Calculated properties

Within RPBE, a trigonal Ni$_3$GeSi$_5$(0001) slab (#156) (slab: large) is found to have a RPBE adsorption energy of H of -0.18 eV, an energy of adsorption of CO (GGA-RPBE) of -0.07 eV and a DFT-RPBE adsorption energy of atomic hydrogen minus that of CO of -0.11 eV.
a trigonal Ti$_6$TaV$_7$S$_{26}$(0001) slab (#147) was studied in RPBE, where its RPBE adsorption energy of H equals -0.52 eV.
Within RPBE, the (111) surface of Pd6PbTe (Fm-3m) is found to have a RPBE adsorption energy of H of -0.31 eV.
Within RPBE, a monoclinic LiCo$_2$Ni$_6$Ga$_9$As$_2$(010) slab (#10) (remark: relaxed again to a volume 8% larger than its try's) is found to have a RPBE adsorption energy of H of -0.33 eV, an energy of adsorption of OH (GGA-RPBE) of -0.24 eV and a DFT-RPBE adsorption energy of atomic hydrogen minus that of OH of -0.09 eV.
a monoclinic CoNi$_2$Sn$_2$S$_2$(001) slab (#12) was studied in RPBE, where its RPBE adsorption energy of H equals 0.11 eV, its energy of adsorption of CO (GGA-RPBE) equals -0.68 eV and its DFT-RPBE adsorption energy of atomic hydrogen minus that of CO equals 0.79 eV.
Within RPBE, a monoclinic NiCu$_5$SnGe(010) slab (#6) is found to have a RPBE adsorption energy of H of -0.34 eV.
an orthorhombic MoGeSi(001) slab (#63) was studied in RPBE, where its RPBE adsorption energy of H equals -0.10 eV, its energy of adsorption of CO (GGA-RPBE) equals -1.65 eV and its DFT-RPBE adsorption energy of atomic hydrogen minus that of CO equals 1.55 eV.
an orthorhombic NbPd$_3$Te(001) slab (#47) was studied in RPBE, where its RPBE adsorption energy of H equals -0.07 eV.
an orthorhombic Ni$_2$VSn(010) slab (#63) (slab: large) was studied in RPBE, where its RPBE adsorption energy of H equals -0.10 eV, its energy of adsorption of OH (GGA-RPBE) equals 0.28 eV and its DFT-RPBE adsorption energy of atomic hydrogen minus that of OH equals -0.38 eV.
a rhombohedral ordered HgTe$_{0.5}$S$_{0.5}$(11$\bar{2}$0) slab (#160) was studied in RPBE (remark: relaxed again to a volume 11% larger than its try's), where its RPBE adsorption energy of H equals 0.28 eV.
a tetragonal Ta$_3$Ni$_7$Te$_2$(001) slab (#115) was studied in RPBE, where its RPBE adsorption energy of H equals -0.06 eV.
Within RPBE, an orthorhombic Zr$_3$AlO(130) slab (#63) is found to have a RPBE adsorption energy of H of -1.13 eV.
a monoclinic Rh$_4$GaGeAs$_2$(011) slab (#6) was studied in RPBE, where its RPBE adsorption energy of H equals -0.14 eV.
an orthorhombic Cu$_2$NiSn(100) slab (#31) was studied in RPBE, where its RPBE adsorption energy of H equals -0.29 eV.
Within RPBE, an orthorhombic CsPt$_2$Zn$_3$(100) slab (#63) is found to have a RPBE adsorption energy of H of -0.12 eV.
Within RPBE, an orthorhombic ordered GeTe$_{0.8}$S$_{0.2}$(010) slab (#44) (remark: relaxed again to a volume 10% larger than its try's) is found to have a RPBE adsorption energy of H of 0.80 eV.
The (114) surface of CoZn3 (I4/mmm) (slab: large) was studied in RPBE (remark: relaxed again to a volume 8% larger than its try's), where its RPBE adsorption energy of H equals -0.25 eV, its energy of adsorption of CH$_3$ (GGA-RPBE) equals 1.07 eV and its DFT-RPBE adsorption energy of atomic hydrogen minus that of CH$_3$ equals -1.31 eV.
a trigonal Y$_6$PtTe$_5$(01$\bar{1}$4) slab (#164) was studied in RPBE, where its RPBE adsorption energy of H equals -0.34 eV.
Within RPBE, a rhombohedral Mo$_3$OS$_3$(10$\bar{1}$1) slab (#148) is found to have a RPBE adsorption energy of H of -0.38 eV, an energy of adsorption of OH (GGA-RPBE) of 0.07 eV and a DFT-RPBE adsorption energy of atomic hydrogen minus that of OH of -0.44 eV.
Within RPBE, a triclinic KMo$_4$Se$_2$S$_6$(001) slab (#2) (slab: large) is found to have a RPBE adsorption energy of H of 0.15 eV, an energy of adsorption of OH (GGA-RPBE) of 1.26 eV and a DFT-RPBE adsorption energy of atomic hydrogen minus that of OH of -1.12 eV.
a tetragonal HfZnGa$_2$(112) slab (#131) was studied in RPBE, where its RPBE adsorption energy of H equals -0.20 eV.
Within RPBE, an orthorhombic YGa(010) slab (#63) (slab: large) is found to have a RPBE adsorption energy of H of -0.14 eV.
Within RPBE, the (001) surface of Nb3Au2 (I4/mmm) (slab: large) is found to have a RPBE adsorption energy of H of 0.09 eV, a RPBE adsorption energy of Cl of -0.67 eV and a ΔE_H* − ΔE_Cl* (RPBE) of 0.76 eV.
a tetragonal Nb$_4$CN$_4$(001) slab (#87) (slab: large) was studied in RPBE, where its RPBE adsorption energy of H equals -0.21 eV, its energy of adsorption of OH (GGA-RPBE) equals -0.73 eV and its DFT-RPBE adsorption energy of atomic hydrogen minus that of OH equals 0.52 eV.